Ba2Ru4Ge3As (space group Amm2) / r²SCAN / Ba 5p electron count per atom (filled states): 6.0 / barycentre of the filled part of the Ba 5p band referenced to the Fermi energy: -13.37 eV / Ru 4d electron count per atom (filled states): 7.6 / barycentre of the filled part of the Ru 4d band referenced to the Fermi energy: -2.11 eV / Ge 4s electron count per atom (filled states): 1.5 / barycentre of the filled part of the Ge 4s band referenced to the Fermi energy: -8.85 eV
Zr6PtAs2 (space group P-62m) / r²SCAN / As 4p electron count per atom (filled states): 3.8 / barycentre of the filled part of the As 4p band referenced to the Fermi energy: -3.81 eV
triclinic CH₆Cl₃PZn (space group P1, triclinic) / r²SCAN+rVV10 / Zn 3d electron count per atom (filled states): 10 / normalized first moment of the occupied Zn 3d projected density of states about the VBM: -5.00 eV / C 2p electron count per atom (filled states): 3.6 / normalized first moment of the occupied C 2p projected density of states about the VBM: -4.40 eV / P 3p electron count per atom (filled states): 2.9 / H 1s electron count per atom (filled states): 0.7
orthorhombic La₈In₃Sn intermetallic (space group Pmmn, orthorhombic) / r²SCAN / In 5p electron count per atom (filled states): 2.2 / barycentre of the filled part of the In 5p band referenced to the Fermi energy: -1.13 eV / Sn 5s electron count per atom (filled states): 1.4 / barycentre of the filled part of the Sn 5s band referenced to the Fermi energy: -7.01 eV / Sn 5p electron count per atom (filled states): 2.9 / barycentre of the filled part of the Sn 5p band referenced to the Fermi energy: -1.73 eV
monoclinic Pd₈TeSe₂ (space group C2/m, monoclinic) / r²SCAN / Se 4p electron count per atom (filled states): 4.2 / barycentre of the filled part of the Se 4p band referenced to the Fermi energy: -5.45 eV
CrMn4Rh10Ga5 (space group R-3m) / r²SCAN / Ga 4s electron count per atom (filled states): 1.2 / barycentre of the filled part of the Ga 4s band referenced to the Fermi energy: -7.39 eV / Ga 4p electron count per atom (filled states): 2.3 / barycentre of the filled part of the Ga 4p band referenced to the Fermi energy: -3.97 eV
monoclinic YPd₄Sn intermetallic (space group C2/m, monoclinic) / r²SCAN / Sn 5p electron count per atom (filled states): 2.7 / barycentre of the filled part of the Sn 5p band referenced to the Fermi energy: -3.61 eV
monoclinic uranium ruthenium silicide (U₂Ru₃Si₅) (space group C2/c, monoclinic) / r²SCAN / Si 3p electron count per atom (filled states): 2.6 / barycentre of the filled part of the Si 3p band referenced to the Fermi energy: -3.80 eV